Calculated properties

## monoclinic ZrO2 in P21/c, Rh on Zr's site, charge 0, spin 1/2, about C1 symmetry, nucleus: Rh with 6 O at 1.90 to 2.21 Å, part of the defect and with the most spin
DD-PBE0 on HSE06 geometries results
remark: transition-metal guests' couplings missed their lab check; the orbital term is left out, and may be large
isotropic hyperfine constant a_iso of rhodium-103: 41.6 MHz
anisotropic ¹⁰³Rh hyperfine constant b (A∥ = a + 2b): 23.4 MHz

## the aqueous cleavage of the Si-N bond of Si(SiH3)3-NHSiH3 (a cluster model of silicon-rich nitride) by water, 3 further explicit waters, in pure water, an alternative to the lowest path found, direct path with no adduct
ωB97M-V/C-PCM//B3LYP-D4 results
remark: this method missed its lab check; ωB97M-V's Si-N barriers are far below those from measured etch rates
Gibbs free energy of activation ΔG‡ at 25 °C for the greatest climb from the reactants or any previously reached minimum: 113.5 kJ mol⁻¹

## Be+Ti co-substituted GaN in the zinc blende structure (cation site fractions: Be 4.17%, Ti 4.17%), stress-free, one quasi-random Ga44Be2Ti2N48 cell
r2SCAN+rVV10 results
effective coordination number of N: 4.0
mean bond length at N sites: 1.936 Å

## gaseous La(iPrCp), name: (isopropylcyclopentadienyl)lanthanum
G0W0@ωB97X-D3(BJ)//ωB97X-D3(BJ) results
remark: not checked against measurements; a ground state's spin is unsure; spin-contaminated
binding energy of occupied level 19, counted from the highest, with levels of like energy grouped: 25.0 eV
binding energy of occupied level 20, counted from the highest, with levels of like energy grouped: 25.2 eV
binding energy of occupied level 21, counted from the highest, with levels of like energy grouped: 27.2 eV

## cadmium monosulfide in #216, in tension along [110], other stresses relaxed
r2SCAN results
interatomic distance of the most elongated Cd-S neighbor pair at 12.5% strain in tension: 2.609 Å
interatomic distance of the most elongated Cd-S neighbor pair at 15% strain in tension: 2.626 Å
interatomic distance of the most elongated Cd-S neighbor pair at 17.5% strain in tension: 2.639 Å
interatomic distance of the most elongated Cd-S neighbor pair at 20% strain in tension: 2.652 Å
interatomic distance of the most elongated Cd-S neighbor pair at 22.5% strain in tension: 2.656 Å

## β-Si3N4(0001) (NH2: 6.0/nm², NH: 6.0/nm²), reaction N-SiHCl2* + NH2 → N-SiCl2* + NH3 (hydrogen abstraction by a radical; following N-H* + SiHCl3 → N-SiHCl2* + HCl; the grafted Si is bonded to one NH of the surface), 1.50 nm² cell
HSE06-D3(BJ)//r2SCAN+rVV10 with a CCSD(T) cluster correction results
remark: not checked against measurements; no other adsorption site was searched
ΔE_ads of the pre-reaction complex (negative when bound): -0.21 eV

## amorphous oxide with a metal composition of In:Ga:Zn = 1:4:1, O atom (bonded to 1 In and 2 Ga; 2.96 Å from the defect) at interstitial H (charge +1; as a hydroxyl; nearest metals Ga at 2.2 Å, Zn at 2.4 Å, Ga at 2.7 Å, In at 2.8 Å and In at 2.9 Å)
LAK on r2SCAN geometries results
remark: such values missed their lab check; a learned potential made the glass
¹⁷O C_Q: 4.42 MHz

## initially bare TiN(100), after 11.2 exchanges per nm² of N for 2 O, one impact of a neutral 25 eV Ar atom, incident along the normal, on a line that passes 1.72 Å from O 0.4 Å above the top and 1.61 Å from O 0.2 Å above the top, slab at 0 K, at the moment of the greatest force on the projectile
PBEsol on r2SCAN geometries results
remark: not checked against measurements; one trajectory, not a mean
P.E. w.r.t. the resting slab and a non-interacting projectile: 12.48 eV

## reaction HfCpCl3* + SiI3* → HfCpCl2* + SiClI3* on Si-terminated HfSi(210) (axes b < c < a)
rev-vdW-DF2 results
remark: this method missed its lab check; an adsorbate has partly split; the barrier may be too low, as DFT didn't follow the whole path
Ea relative to separately adsorbed reactants: 1.83 eV

## zircon (ZrSiO4), phosphorus-vacancy pair (P_Si–V_O), charge 0, spin 1/2, about Cs symmetry, nucleus: Zr with 7 O at 2.15 to 2.29 Å, with the most spin
r2SCAN on HSE06 geometries results
remark: hardly checked against measurements for such a metal; the orbital term is left out, and may be large; the isotropic part lacks core polarization; in a test radical the isotropic part was over 25% off the all-electron value
b(⁹¹Zr) (axial hf coupling, A∥ = a + 2b): -13.5 MHz

## amorphous HfO2 bearing 6.7 OH groups per square nanometer, surface O atom (bonded to Hf, and to Si of the adsorbate; accepting an H bond from O; 1.0 Å below the adsorbate-free surface's top heavy atom) beside reacted SiI4 (split into I3Si (on O) and I (on Hf)), coverage 0.84 per nm²
PBEsol ΔSCF on r2SCAN+rVV10 geometries results
remark: its lab check passed, but had no case like this; one small patch, and a learned potential made the glass; other products may be lower
EB(O 1s) (adsorbate-free surface E_vac = 0, calibrated to one experimental line): 535.82 eV
oxygen 1s core-electron binding energy shift (ΔCEBE) from the same level in the substrate: 1.31 eV

## Si in Fd-3m, cleavage through a sheet of interstitial Fe in the (111) plane, 1.95 Fe per nm² or 1 per 4 primitive cells of the plane, neutral cell, cut between atomic planes 2.36 Å apart
r2SCAN results
decohesion stress at 0.25 Å opening without atomic relaxation: 16.2 GPa
decohesion stress at 0.45 Å opening without atomic relaxation: 19.4 GPa
decohesion stress at 0.53 Å opening without atomic relaxation: 19.6 GPa
decohesion stress at 0.65 Å opening without atomic relaxation: 19.3 GPa
decohesion stress at 0.9 Å opening without atomic relaxation: 17.3 GPa
decohesion stress at 1.4 Å opening without atomic relaxation: 11.3 GPa

## amorphous oxide with a metal composition of In:Ga:Zn = 1:2:1, O atom (bonded to 2 In and 1 Ga; 2.56 Å from the defect) at an O vacancy holding one H (charge -1; as H on metal; the missing O was bonded to 2 In and 1 Ga; nearest metals Zn at 1.6 Å, Ga at 1.7 Å, In at 2.3 Å, In at 2.5 Å and In at 3.7 Å)
LAK on r2SCAN geometries results
remark: such values missed their lab check; a learned potential made the glass; metals trap two of the electrons, and in HSE06 such forms are almost never as stable as charge +1
¹⁷O C_Q: 5.99 MHz

## bare Mo(110) surface, band of the symmetric Mo-Si stretch of SiH bonded to four Mo (one mode per cell) at the reacting site after the step SiH3* → SiH2* + H* (earlier: SiH4 dissociates at its bond to H), 1.1 nm² cell
PBEsol results
remark: the product may have lower forms
average bond length for the stretching mode: 2.592 Å

## m-phase HfO2(001) on an amorphous SiO2 layer, Si atom (bonded to 3 O at 1.66 to 1.71 Å and 1 Hf at 3.08 Å; 1.3 Å from the defect's centre; 0.7 Å into the amorphous SiO2 from the interface) at an O vacancy (charge 0; 0.6 Å into the amorphous SiO2 from the interface) in a stack
PBEsol ΔSCF on HSE06 geometries results
remark: atoms' shifts narrowly missed their lab check; one small model of the interface; the frozen core made Si's shifts 12% too large in test molecules
silicon 2p binding energy minus its average over the interior of the amorphous SiO2 lacking the defect: -2.03 eV
Si 2p ΔBE (initial-state part, ref. mean BE inside a-SiO2 without the defect): -1.02 eV
Si 2p binding energy shift arising from final-state effects, relative to the average line inside the amorphous SiO2 in the absence of the defect: -1.01 eV

## amorphous oxide with a metal composition of In:Ga:Zn = 10:1:1, O atom (bonded to 3 In and 1 Zn at 2.02 to 2.33 Å), defect-free, quenched sample 5
r2SCAN results
remark: such values missed their lab check; a learned potential made the glass
¹⁷O C_Q: 2.19 MHz
quadrupolar asymmetry parameter ηQ: 0.82

## bare Ru(0001), band of the antisymmetric Ru-N stretch of N bonded to two C and two Ru (mixed with the skeletal bend at N bonded to two C and two Ru; one mode per cell) at the reacting site after the step NMe2* → MeN=CH2* + H* (earlier: NMe2 is adsorbed alone), 1.0 nm² cell
PBEsol results
remark: such values missed their lab check in r2SCAN+rVV10; the product may have lower forms
ν̃_harm: 384 cm⁻¹

## HfZrO4 in P-1, Re on Hf's site, an ordered alloy
r2SCAN results
rhenium Bader net charge at a total defect charge of +3: 3.07 e
rhenium Bader net charge at a total defect charge of +2: 2.84 e
rhenium Bader net charge at a total defect charge of +1: 2.59 e
rhenium Bader net charge at a total defect charge of 0: 2.28 e
rhenium Bader net charge at a total defect charge of -1: 1.89 e
rhenium Bader net charge at a total defect charge of -3: 1.08 e

## rutile SnO2 (110) with no adsorbates, reaction Hf(NMe2)4 → Hf(NMe2)3* + NMe2* (dissociative adsorption), 1.29 nm² cell
rev-vdW-DF2//r2SCAN+rVV10 results
remark: not checked against measurements; other bonds change too; sensitive to the slab's thickness
energy of the product relative to the separated reactants: -5.35 eV

## COH adsorbed on the Rh(100) surface
optB88-vdW//rev-vdW-DF2 results
remark: the same calculation in rev-vdW-DF2 missed its lab check
energy of formation from CH4(g), H2O(g) and H2(g): 0.82 eV

## SiO2 (amorphous, dried, strained and exposed Si, free OH: 1.4/nm²), N atom (in C2H8NSi; bonded to 2 C and Si) of reacted SiH3(NMe2) (split into C2H8NSi (on O) and H (on Si)), coverage 0.69 per nm²
PBEsol ΔSCF on r2SCAN+rVV10 geometries results
remark: not checked against measurements; one small patch, and a learned potential made the glass; the surface is metastable, as it has a lower form; other products may be lower
core-level N 1s binding-energy shift (relative to N bonded to 2 C and Si in gaseous SiH3(NMe2)): -0.06 eV

## α-aluminum(III) oxide in #167, fluorine-nitrogen pair (F_O–N_O), charge -1, spin 1/2, about C1 symmetry, nucleus: O with 4 Al at 1.84 to 2.09 Å, 2.09 Å from the atom with the most spin
DD-PBE0 on HSE06 geometries results
remark: this charge is never the stable one
isotropic hyperfine parameter a for ¹⁷O: -60.4 MHz
A_dip(¹⁷O) (A∥ = A_iso + 2A_dip): -4.20 MHz
¹⁷O quadrupolar coupling constant CQ: 2.59 MHz
atomic spin population (Voronoi partitioning): 0.036 electrons

## (110) ZnF2 with one additional ZnF2 unit, reaction Zn(Me2amd)* + F* + H(Me2amd)(g) → Zn(Me2amd)2* + HF(g) (Me2amd = N,N'-dimethylacetamidinate) at the added Zn atom (originally bonded to 5 F), 1.65 nm² cell
r2SCAN+rVV10 results
remark: not checked against measurements
ligand-uptake reaction energy: -0.33 eV

## GaAl7N8 in Cm, interstitial Pt, an ordered alloy, in the growth that favours it most, with chemical potentials relative to the elements of -1.36 eV for Pt
r2SCAN with HSE06 band edges results
remark: a lower state may be missing; an unsure finite-size correction; not checked against measurements
defect formation energy of the +4 charge state for EF at the valence band edge: 4.37 eV
defect formation energy of the +3 charge state for EF at the valence band edge: 4.99 eV
defect formation energy of the +2 charge state for EF at the valence band edge: 5.96 eV